DFT results

## Sn8AuNi in C222, +1.2% biaxial strain in the (100) plane
DFT-PBEsol results
density of states within about 0.2 eV of the Fermi energy: 0.404 states/eV per atom
energy difference ΔE with respect to the unstrained lattice: 2.610 meV atom⁻¹
average in-plane stress (tensile positive): 1.417 GPa

## Hf3Zr in Pmm2, -2.4% biaxial strain in the (010) plane
DFT-PBE results
density of states within about 0.2 eV of the Fermi energy: 0.847 states/eV per atom
mean carrier speed at the Fermi energy: 3.063 10⁵ m/s

## TaReS2Te2 in P3m1, +1.5% biaxial strain in the (0001) plane, other dimensions held
PBE+D3(BJ) results
density of states within about 0.2 eV of the Fermi energy: 0.832 states/eV per atom
energy difference ΔE with respect to the unstrained lattice: 3.881 meV atom⁻¹
average in-plane stress (tensile positive): 1.973 GPa

## NiZrSi2 in Pmn21, -1.5% biaxial strain in the (010) plane
SCAN results
density of states within about 0.2 eV of the Fermi energy: 0.259 states/eV per atom

## Sn2CuCo in P-3m1, -1.5% biaxial strain in the (11-20) plane, other dimensions held
WC results
density of states within about 0.2 eV of the Fermi energy: 0.619 states/eV per atom
mean carrier speed at the Fermi energy: 5.579 10⁵ m/s

## BiCd3NAs2 in P-6m2, at 4.5 GPa
DFT-PBE results
density of states within about 0.2 eV of the Fermi energy: 0.252 states/eV per atom

## Pd3Ni3Cd2N2 in P4mm
DFT-r2SCAN results
density of states within about 0.2 eV of the Fermi energy: 0.560 states/eV per atom

## PtMoSe4 in P-6m2
DFT (LDA) results
density of states within about 0.2 eV of the Fermi energy: 0.510 states/eV per atom

## CrNb2Hf2N5 in I4/mmm, -1.2% biaxial strain in the (001) plane
DFT (LDA) results
density of states within about 0.2 eV of the Fermi energy: 0.438 states/eV per atom
electron spin polarization in an energy window around E_F: 13.40 %
largest local spin magnetic moment μ_spin: 2.076 Bohr magnetons

## NiPtFeCr in P4mm, on the lattice of MoFePtNi
LAK results
density of states within about 0.2 eV of the Fermi energy: 0.775 states/eV per atom
mean carrier speed at the Fermi energy: 3.348 10⁵ m/s
electron spin polarization in an energy window around E_F: -1.17 %
largest local spin magnetic moment μ_spin: 3.282 Bohr magnetons

## NiCu in P-6m2, at 7.5 GPa
LDA (VWN) results
remark: doubtful
density of states within about 0.2 eV of the Fermi energy: 0.841 states/eV per atom
largest local spin magnetic moment μ_spin: 0.000 Bohr magnetons

## B2 ZnY in Pm-3m
DFT (LDA) results
density of states within about 0.2 eV of the Fermi energy: 1.165 states/eV per atom
mean carrier speed at the Fermi energy: 2.932 10⁵ m/s
Drude plasma energy ħω_p averaged over directions: 4.144 eV
(ρλ)_avg over directions: 10.30 10⁻¹⁶ Ω m²